| compound | case | functional | remark | E_TS(covered) − E_TS(clean), both relative to the gas phase [eV] |
|---|---|---|---|---|
| reaction Mo(PhEt)2* → Mo(cyclo[C(CHCH3)CHCHCHCHCH])(PhEt)* + H* on Mo(321) precovered with 9.0 NH per nm² | 1.67 nm² cell, PhEt: ethylbenzene | r2SCAN+rVV10//rev-vdW-DF2 | the same calculation in rev-vdW-DF2 missed its lab check on clean surfaces' barriers; the layer rearranges into a higher form than its reference, and a lower one may exist; the search may have missed a lower arrangement of the layer; it binds differently on the clean surface | 6.17 |
| the reaction CH3CH2I* → CH3CHI* + H* on Rh(111) precovered with 6.0 Cl per nm² | 1.01 nm² cell | rev-vdW-DF2 | this method missed its lab check on clean surfaces' barriers; the clean surface's value is doubtful | 0.94 |
| the reaction CH3OH* → CH2OH* + H* on Ru(0001) precovered with 1.9 (Cp) per nm² | 1.59 nm² cell | RPBE//rev-vdW-DF2 | the clean surface's cell may differ in width | 0.33 |
| the reaction Ir(EtCp)(cod)* → Ir(EtCp)* + cod* on Ir(111) precovered with 5.6 CO per nm² | 1.61 nm² cell, cod: 1,5-cyclooctadiene | optB88-vdW//rev-vdW-DF2 | the same calculation in rev-vdW-DF2 missed its lab check on clean surfaces' barriers; the barrier may be too high, as the path starts above the reactants' lowest state; DFT didn't follow the whole path; the clean surface's value is doubtful | 0.42 |